Simulation summary

free pair of neutral silicon and iron atoms, lowest electronic state found, spin-unrestricted by scalar-relativistic r2SCAN => expectation value of S² (0.5 Å apart) 2.00, expectation value of S² (0.6 Å apart) 2.01, expectation value of S² (0.7 Å apart) 2.01, expectation value of S² (0.8 Å apart) 2.01, expectation value of S² (0.9 Å apart) 2.01, expectation value of S² (1 Å apart) 0.00
free pair of neutral scandium and zinc atoms, lowest electronic state found, spin-unrestricted by scalar-relativistic r2SCAN => expectation value of S² (1.1 Å apart) 3.77, expectation value of S² (1.2 Å apart) 3.77, expectation value of S² (1.3 Å apart) 3.76, expectation value of S² (1.4 Å apart) 3.76, expectation value of S² (1.5 Å apart) 3.76, expectation value of S² (1.6 Å apart) 3.75
free pair of neutral silver and mercury atoms, lowest electronic state found, spin-unrestricted by scalar-relativistic r2SCAN => expectation value of S² (1.5 Å apart) 0.76, expectation value of S² (1.6 Å apart) 0.76, expectation value of S² (1.8 Å apart) 0.76, expectation value of S² (2 Å apart) 0.76, expectation value of S² (2.2 Å apart) 0.76, expectation value of S² (2.4 Å apart) 0.76
free pair of neutral beryllium and bismuth atoms, lowest electronic state found, spin-unrestricted by scalar-relativistic r2SCAN => expectation value of S² (0.45 Å apart) 0.75, expectation value of S² (0.5 Å apart) 0.75, expectation value of S² (0.6 Å apart) 0.75, expectation value of S² (0.7 Å apart) 0.76, expectation value of S² (0.8 Å apart) 0.76, expectation value of S² (0.9 Å apart) 0.76
an isolated pair of neutral Al and Hf atoms, lowest electronic state found, spin-unrestricted by scalar-relativistic r2SCAN => expectation value of S² (2 Å apart) 0.86, expectation value of S² (2.2 Å apart) 4.26, expectation value of S² (2.4 Å apart) 4.20
free pair of neutral calcium and xenon atoms, lowest electronic state found, spin-unrestricted by scalar-relativistic r2SCAN => expectation value of S² (2 Å apart) 0.00, expectation value of S² (2.2 Å apart) 0.00, expectation value of S² (2.4 Å apart) 0.00, expectation value of S² (2.6 Å apart) 0.00, expectation value of S² (2.8 Å apart) 0.00, expectation value of S² (3 Å apart) 0.00
an isolated pair of neutral Be and Ar atoms, lowest electronic state found, spin-unrestricted by scalar-relativistic r2SCAN => expectation value of S² (3.5 Å apart) 0.00
free pair of neutral molybdenum and thallium atoms, lowest electronic state found, spin-unrestricted by scalar-relativistic r2SCAN => expectation value of S² (0.9 Å apart) 0.77, expectation value of S² (1 Å apart) 0.77, expectation value of S² (1.1 Å apart) 0.77, expectation value of S² (1.2 Å apart) 0.79, expectation value of S² (1.3 Å apart) 1.04, expectation value of S² (1.4 Å apart) 0.83
an isolated pair of neutral Ga and Sn atoms, lowest electronic state found, spin-unrestricted by scalar-relativistic r2SCAN => expectation value of S² (0.3 Å apart) 0.75, expectation value of S² (0.35 Å apart) 1.75, expectation value of S² (0.4 Å apart) 0.75, expectation value of S² (0.45 Å apart) 0.76, expectation value of S² (0.5 Å apart) 0.75, expectation value of S² (0.6 Å apart) 0.76
free pair of neutral carbon and cadmium atoms, lowest electronic state found, spin-unrestricted by scalar-relativistic r2SCAN => expectation value of S² (1 Å apart) 2.01, expectation value of S² (1.1 Å apart) 2.01, expectation value of S² (1.2 Å apart) 2.01, expectation value of S² (1.3 Å apart) 2.01, expectation value of S² (1.4 Å apart) 2.01, expectation value of S² (1.5 Å apart) 2.02
free pair of neutral carbon and copper atoms, lowest electronic state found, spin-unrestricted by scalar-relativistic r2SCAN => expectation value of S² (0.4 Å apart) 0.76, expectation value of S² (0.45 Å apart) 0.76, expectation value of S² (0.5 Å apart) 3.76, expectation value of S² (0.6 Å apart) 3.75, expectation value of S² (0.7 Å apart) 3.75, expectation value of S² (0.8 Å apart) 3.75
an isolated pair of neutral H and K atoms, lowest electronic state found, spin-unrestricted by scalar-relativistic r2SCAN => expectation value of S² (0.6 Å apart) 0.55, expectation value of S² (0.7 Å apart) 2.00, expectation value of S² (0.8 Å apart) 2.00, expectation value of S² (0.9 Å apart) 0.55, expectation value of S² (1 Å apart) 0.00, expectation value of S² (1.1 Å apart) 0.00
free pair of neutral argon and antimony atoms, lowest electronic state found, spin-unrestricted by scalar-relativistic r2SCAN => expectation value of S² (0.25 Å apart) 0.75, expectation value of S² (0.3 Å apart) 0.78, expectation value of S² (0.35 Å apart) 0.75, expectation value of S² (0.4 Å apart) 0.75, expectation value of S² (0.45 Å apart) 0.76, expectation value of S² (0.5 Å apart) 3.76
free pair of neutral nickel and technetium atoms, lowest electronic state found, spin-unrestricted by scalar-relativistic r2SCAN => expectation value of S² (0.7 Å apart) 3.77, expectation value of S² (0.8 Å apart) 3.78, expectation value of S² (0.9 Å apart) 3.83, expectation value of S² (1 Å apart) 3.92, expectation value of S² (1.1 Å apart) 0.80, expectation value of S² (1.2 Å apart) 0.80
free pair of neutral neon and rhenium atoms, lowest electronic state found, spin-unrestricted by scalar-relativistic r2SCAN => expectation value of S² (3.25 Å apart) 8.79
free pair of neutral chlorine and bismuth atoms, lowest electronic state found, spin-unrestricted by scalar-relativistic r2SCAN => expectation value of S² (1.3 Å apart) 2.01, expectation value of S² (1.4 Å apart) 2.01, expectation value of S² (1.5 Å apart) 2.01, expectation value of S² (1.6 Å apart) 2.01, expectation value of S² (1.8 Å apart) 2.01, expectation value of S² (2 Å apart) 2.01
free pair of neutral neon and antimony atoms, lowest electronic state found, spin-unrestricted by scalar-relativistic r2SCAN => expectation value of S² (3 Å apart) 3.75, expectation value of S² (3.25 Å apart) 3.75
free pair of neutral magnesium and chlorine atoms, lowest electronic state found, spin-unrestricted by scalar-relativistic r2SCAN => expectation value of S² (1.5 Å apart) 0.75, expectation value of S² (1.6 Å apart) 0.75, expectation value of S² (1.8 Å apart) 0.75, expectation value of S² (2 Å apart) 0.75
free pair of neutral aluminum and bismuth atoms, lowest electronic state found, spin-unrestricted by scalar-relativistic r2SCAN => expectation value of S² (1.2 Å apart) 0.00, expectation value of S² (1.3 Å apart) 0.00, expectation value of S² (1.4 Å apart) 0.00, expectation value of S² (1.5 Å apart) 0.00, expectation value of S² (1.6 Å apart) 0.00, expectation value of S² (1.8 Å apart) 0.00
an isolated pair of neutral Zn and Ge atoms, lowest electronic state found, spin-unrestricted by scalar-relativistic r2SCAN => expectation value of S² (1.2 Å apart) 2.01, expectation value of S² (1.3 Å apart) 2.01, expectation value of S² (1.4 Å apart) 2.01, expectation value of S² (1.5 Å apart) 2.01, expectation value of S² (1.6 Å apart) 2.01, expectation value of S² (1.8 Å apart) 2.01
free pair of neutral iodine and cesium atoms, lowest electronic state found, spin-unrestricted by scalar-relativistic r2SCAN => expectation value of S² (1.4 Å apart) 2.01, expectation value of S² (1.5 Å apart) 2.00, expectation value of S² (1.6 Å apart) 2.00, expectation value of S² (1.8 Å apart) 2.00, expectation value of S² (2 Å apart) 0.00, expectation value of S² (2.2 Å apart) 0.00
free pair of neutral potassium and iodine atoms, lowest electronic state found, spin-unrestricted by scalar-relativistic r2SCAN => expectation value of S² (0.25 Å apart) 2.01, expectation value of S² (0.3 Å apart) 2.47, expectation value of S² (0.35 Å apart) 0.00, expectation value of S² (0.4 Å apart) 0.00, expectation value of S² (0.45 Å apart) 0.00, expectation value of S² (0.5 Å apart) 2.01
an isolated pair of neutral Kr and Pd atoms, lowest electronic state found, spin-unrestricted by scalar-relativistic r2SCAN => expectation value of S² (2.2 Å apart) 0.00, expectation value of S² (2.4 Å apart) 0.00
an isolated pair of neutral H and Sr atoms, lowest electronic state found, spin-unrestricted by scalar-relativistic r2SCAN => expectation value of S² (1.2 Å apart) 0.75, expectation value of S² (1.3 Å apart) 0.75, expectation value of S² (1.4 Å apart) 0.75, expectation value of S² (1.5 Å apart) 0.75, expectation value of S² (1.6 Å apart) 0.75
free pair of neutral indium and tantalum atoms, lowest electronic state found, spin-unrestricted by scalar-relativistic r2SCAN => expectation value of S² (2.6 Å apart) 6.05
an isolated pair of neutral Tl atoms, lowest electronic state found, spin-unrestricted by scalar-relativistic r2SCAN => expectation value of S² (1 Å apart) 0.00, expectation value of S² (1.1 Å apart) 0.00, expectation value of S² (1.2 Å apart) 0.00, expectation value of S² (1.3 Å apart) 2.01, expectation value of S² (1.4 Å apart) 2.01, expectation value of S² (1.5 Å apart) 2.01
free pair of neutral sodium and rhodium atoms, lowest electronic state found, spin-unrestricted by scalar-relativistic r2SCAN => expectation value of S² (1.1 Å apart) 0.00, expectation value of S² (1.2 Å apart) 0.00, expectation value of S² (1.3 Å apart) 0.00, expectation value of S² (1.4 Å apart) 0.00, expectation value of S² (1.5 Å apart) 0.00, expectation value of S² (1.6 Å apart) 0.44
free pair of neutral zirconium and silver atoms, lowest electronic state found, spin-unrestricted by scalar-relativistic r2SCAN => expectation value of S² (1.3 Å apart) 3.77, expectation value of S² (1.4 Å apart) 3.77, expectation value of S² (1.5 Å apart) 3.77, expectation value of S² (1.6 Å apart) 3.76, expectation value of S² (1.8 Å apart) 3.76, expectation value of S² (2 Å apart) 3.76
free pair of neutral chlorine and antimony atoms, lowest electronic state found, spin-unrestricted by scalar-relativistic r2SCAN => expectation value of S² (1.2 Å apart) 2.01, expectation value of S² (1.3 Å apart) 2.01, expectation value of S² (1.4 Å apart) 2.01, expectation value of S² (1.5 Å apart) 2.01, expectation value of S² (1.6 Å apart) 2.01, expectation value of S² (1.8 Å apart) 2.01
an isolated pair of neutral In and La atoms, lowest electronic state found, spin-unrestricted by scalar-relativistic r2SCAN => expectation value of S² (1.4 Å apart) 0.00, expectation value of S² (1.5 Å apart) 0.00, expectation value of S² (1.6 Å apart) 0.00, expectation value of S² (1.8 Å apart) 0.00, expectation value of S² (2 Å apart) 0.00, expectation value of S² (2.2 Å apart) 0.00
free pair of neutral phosphorus and zinc atoms, lowest electronic state found, spin-unrestricted by scalar-relativistic r2SCAN => expectation value of S² (0.5 Å apart) 0.76, expectation value of S² (0.6 Å apart) 0.75, expectation value of S² (0.7 Å apart) 0.76, expectation value of S² (0.8 Å apart) 0.76, expectation value of S² (0.9 Å apart) 0.76, expectation value of S² (1 Å apart) 0.76
an isolated pair of neutral N and Re atoms, lowest electronic state found, spin-unrestricted by scalar-relativistic r2SCAN => expectation value of S² (0.5 Å apart) 0.00, expectation value of S² (0.6 Å apart) 0.00, expectation value of S² (0.7 Å apart) 0.00, expectation value of S² (0.8 Å apart) 0.00, expectation value of S² (0.9 Å apart) 2.00, expectation value of S² (1 Å apart) 2.00